Ba2Pd2Tl [Immm] by r2SCAN+rVV10 -> ρ 8.23 g/cm^3, atomization energy per atom 3.69 eV per atom, DOS(EF) 0.613 per eV per atom
WTcRuGa [F-43m] by r²SCAN -> ρ 13.10 g/cm^3, atomization energy per atom 6.09 eV per atom, DOS(EF) 0.147 per eV per atom